compound; space group; system; functional; result
SnWO₅; C2; uniaxial [010] strain of +3%, laterally clamped; r²SCAN; "mean nearest-neighbour distance 1.909 Å; smallest first-neighbour distance of tungsten 1.776 Å; maximum first-shell W–neighbour separation r_max 2.122 Å"
Os₄Pd₅; I4/mmm; -; GGA-PBEsol; "elastic stiffness c33 442.9 GPa; elastic stiffness c44 161.4 GPa; Poisson's ratio (Voigt–Reuss–Hill average) 0.297; longitudinal sound speed in the polycrystalline material 5.198 km/s; polycrystalline shear wave velocity 2.792 km/s; Debye temperature from elastic constants 382.5 K"
In₄P₂AsSb; Pmm2; -; PET-OMat-S (machine-learned potential); mean atomic volume 29.6 Å³ per atom
CaNi₂As₂; P4/nmm; biaxially strained by -4.5% in the (001) plane; r²SCAN; "unit-cell parameter a 3.936 Å; c lattice constant 10.00 Å; density ρ 6.587 g cm⁻³; mean nearest-neighbour distance 2.491 Å; smallest first-neighbour distance of nickel 2.357 Å; maximum first-shell Ni–neighbour separation r_max 2.384 Å"
AgZrP₂; P4/nmm; -; SCAN; D(E) averaged from about 0.2 eV below to about 0.2 eV above E_F 0.315 states/eV per atom
Sr₂ScTaO₆; P4/mmm; -; PBEsol0; computed direct gap E_g,dir 3.496 eV
SrLa₂HfO₆; R-3; -; MACE-MPA-0+D3(BJ) (machine-learned potential); ΔH_f -3.57 eV/atom
TiIrNi₂Ge₂; P4mm; -; r²SCAN; min. optical phonon freq. at Γ (imag. as negative) 62.26 cm⁻¹
CrRuPd₆; P4/mmm; -; r²SCAN; "D(E) averaged from about 0.2 eV below to about 0.2 eV above E_F 1.082 states/eV per atom; spin polarization near the Fermi level 26.41 %; highest spin moment of any atom 3.494 μB"
Ti₂Fe₃Al; P4/mmm; -; MS2; D(E) averaged from about 0.2 eV below to about 0.2 eV above E_F 0.538 states/eV per atom
Na₃Mn₂BiO₆; C2/m; under an applied pressure of 15 GPa; HSE06; computed VBM–CBM gap 2.34 eV
AgAl₂S₃I; Cm; -; LDA; conduction-band effective mass 0.25 m_e
Pd3C; R-3c; on the lattice of Ni3C; GGA-PBEsol; D(E) averaged from about 0.2 eV below to about 0.2 eV above E_F 0.405 states/eV per atom
MnPd₅Si; P4/mmm; biaxially strained by +3.6% in the (001) plane; GGA-PBEsol; lattice strain perpendicular to the (001) planes -3.911 %
Pd₇AlGe₂; I4/mmm; -; r2SCAN+rVV10; D(E) averaged from about 0.2 eV below to about 0.2 eV above E_F 0.285 states/eV per atom
Pb₂Zn₂SeTe₃; Pmm2; fixed Pb₂Cd₂SeTe₃ cell; r²SCAN; "mean nearest-neighbour distance 2.886 Å; average nearest-neighbor distance at the 6-coordinate Zn site 3.006 Å"